First-principles data

the reaction AlCpCl2* → AlCpCl* + Cl* on Al-terminated D023-ZrAl3(110) by rev-vdW-DF2 → length of the breaking Al-Cl bond in the transition state 3.13 angstrom, ν_imag of the transition state (magnitude, slab frozen) 48 cm-1, total net Bader charge of the adsorbed species in the TS geometry -1.48 e, ZPE correction to Ea,fwd -0.01 eV